Calculated properties

* hafnium zirconium titanium selenide (HfZrTi2Se8), ultrathin sheet, uniaxial strain εyy = +1%, y in-plane and ⊥ shortest lattice vector: N12-SX computed smallest direct gap 0.629 eV